Computed values

| Crystal | Symmetry | Method | Calculated electronic band gap [eV] |
|---|---|---|---|
| CrMoO12Re2 | P4mm, #99 | PBE+U | 0.0 |